Q: What does HSE06-D3(BJ)//r2SCAN+rVV10 give for the etch step *Al + *NH2 + HF(g) + H2O(g) → *Al-F + H2O(g) + NH3(g) (HF turning NH2 into NH3, with H2O as the proton's relay) on AlN(0001) with 75% of the top-layer Al atoms terminated by NH2 and 25% by NH3 (1.00 nm² supercell) (remark: not checked against measurements; includes a rearrangement after desorption; the polar slab has an unscreened field)?
A: The effective activation energy E_a,eff (largest rise from any state to any subsequent state, desorption included) is 1.61 eV.

Q: What does LAK on r2SCAN geometries give for an O atom (bonded to 3 In and 1 Ga; 3.62 Å from the defect) at an O vacancy holding one H (charge -1; as H on metal; the missing O was bonded to 2 In and 1 Ga; nearest metals Ga at 1.5 Å, In at 1.7 Å, In at 2.3 Å, Ga at 3.8 Å and In at 3.9 Å) in amorphous phase of In-Ga-Zn-O with 2:1:1 cation stoichiometry (remark: such values missed their lab check; a learned potential made the glass; metals trap two of the electrons, and in HSE06 such forms are almost never as stable as charge +1)?
A: The ¹⁷O quadrupolar coupling constant C_Q is 2.78 MHz.

Task: estimate the HSE06 on r2SCAN geometries result for an O atom (bonded to 1 In and 2 Ga; 3.53 Å from the defect) at an O vacancy holding one H (charge +1; as H on metal; the missing O was bonded to 1 In, 1 Ga and 1 Zn; nearest metals In at 2.0 Å, Zn at 2.0 Å, Ga at 3.4 Å, In at 3.6 Å and Zn at 4.1 Å) in InGaZnO4 in a low-density amorphous state at 4.75 g/cm³ (remark: such values missed their lab check; a learned potential made the glass).
Answer: ¹⁷O quadrupolar coupling constant C_Q 4.56 MHz

Task: estimate the ωB97M-V without VV10//ωB97X-D3(BJ) result for gaseous SiI(NMe2)2 (name: bis(dimethylamido)iodosilicon).
Answer: molecular dipole moment 2.92 D

Task: estimate the r2SCAN meta-GGA result for Ga on Ti's site in anatase TiO2 in I41/amd (remark: this charge state isn't settled).
Answer: Q_Bader(Ga), q = +3 2.03 e, Q_Bader(Ga), q = +2 2.04 e and Q_Bader(Ga), q = -1 2.07 e

Q: What does transition-state theory on r2SCAN+rVV10 give for the reaction [C4H9S]* + MoCp2H2 → H* + [C4H9S]MoH(C5H5)2 (MoCp2H2 = bis(cyclopentadienyl)dihydridomolybdenum) at a full inhibitor layer of butanethiol (bound by BuSH → C4H9S* + ½ H2; 5.6 per nm²), less one molecule per cell, on bare TiN(100) (1.78 nm² cell, gas at 10 Pa) (remark: not checked against measurements; a higher saddle may lie on the way; from a constrained structure, not a true saddle; the reference layer relaxed to a lower form; with estimated vibrations)?
A: The Arrhenius E_a of the reaction from the adsorbed state at 250 °C is 2.67 eV, the log10 of the prefactor of the reaction from the adsorbed state in s⁻¹ at 250 °C is 12.3, the decadic logarithm of the rate coefficient in s⁻¹ for reaction out of the adsorbed state at 250 °C is -13.4 and the log10 of the reactive sticking coefficient at 250 °C is -26.7.

Q: What does ωB97M-V/SMD//B3LYP-D4 give for the aqueous cleavage of the Si-O bond of SiF2-O in the ring SiF2O(SiH2O)3 (a cluster model of SiO2) by water (associative reaction in pure water with 3 more waters included explicitly) (remark: this method missed its lab check)?
A: The relative electronic energy of the pre-reactive complex (separated reactants set to zero) is -34.3 kJ/mol, the TS1 electronic energy relative to the free reactants (Si-O bond forms) is -23.8 kJ/mol, the electronic energy of the first intermediate (adduct) relative to the separated reactants is -37.9 kJ/mol, the electronic energy change from the isolated reactants to transition state 2 (hydrogen transfer) is -32.1 kJ/mol, the ΔE_el(separated reactants → adduct IM2) is -44.5 kJ/mol and the electronic energy of the third transition state (Si–O bond breaking with hydrogen transfer) with respect to the isolated reactants is -6.4 kJ/mol.

Task: estimate the rev-vdW-DF2//r2SCAN+rVV10 result for a rearranged form of amorphous Si3N4 with NH2 and NH, after adsorbing 5.2 HCl per nm² (1.16 nm² cell) (remark: a rebuilt layer, which a real surface needn't reach; one patch of a glass that a learned potential made).
Answer: vacuum potential energy step change from the unmodified surface, relative to the deep-slab potential 0.63 eV

Q: What does PBE0-D3(BJ)//ωB97X-D3(BJ) give for the formation of the BBr⁺/Br⁻ ion pair in electron collisions with free BBr2 molecules (remark: not checked against measurements)?
A: The thermochemical threshold E_th(0 K) is 9.29 eV.

Task: estimate the r2SCAN on HSE06 geometries result for H at an interstitial site neighboring an O vacancy in monoclinic ZrO2 (charge -2, spin 1/2, on the O site with 4 Zr at a mean 2.21 Å, about C1 symmetry, nucleus: O with 3 Zr at 2.05 to 2.15 Å, 5.19 Å from the atom with the most spin) (remark: in a test radical the isotropic part was over 25% off the all-electron value).
Answer: isotropic ¹⁷O hyperfine constant A_iso -8.28 MHz and ¹⁷O dipolar hyperfine coupling T (A∥ = a_iso + 2T) -0.98 MHz

Task: estimate the transition-state theory on r2SCAN+rVV10 result for one adsorbed Ir atom at a B-type step (triangular microfacet) of Ir(111) with an alternating Ir–Ta step edge (remark: this method missed its lab check on barriers; the added element's arrangement is assumed).
Answer: per-path rate constant for adatom hopping on the terrace at 25 °C 59000 s⁻¹, per-path rate constant for adatom hopping on the terrace at 100 °C 2e+06 s⁻¹, per-path rate constant for adatom hopping on the terrace at 250 °C 1.1e+08 s⁻¹ and per-path rate constant for adatom hopping on the terrace at 400 °C 1.1e+09 s⁻¹

Q: What does B2GP-PLYP-D3(BJ)//ωB97X-D3(BJ) give for gas-phase negative ion formation via e⁻ + SiH2BrI → SiH2Br + I⁻ (remark: not checked against measurements)?
A: The thermochemical threshold E_th(0 K) is 0.19 eV.